- ScPtCu [Cmcm]: BLYP density of states within about 0.2 eV of the Fermi level 0.593 states/eV per atom